Simulation summary

crystal & symmetry & method & minimum direct energy gap less the fundamental gap with the dielectric-dependent hybrid DD-r²SCANH [eV] \\
\hline
RaTiO₃ & R3m, No. 160 & DD-r²SCANH with spin-orbit coupling & 0.16 \\
α-BBO & - & DD-r²SCANH with spin-orbit coupling & 0.07 \\
aluminium phosphate (AlPO₄) & C2, No. 5 & DD-r²SCANH & 0.00 \\
K₃ZnPH₂ & Cm, No. 8 & DD-r²SCANH with spin-orbit coupling & 0.18 \\